Calculated properties

Formula	Symmetry	Method	Formation energy [eV/atom]
HfRuGa	P$\bar{6}$2m, No. 189	r2SCAN	-0.70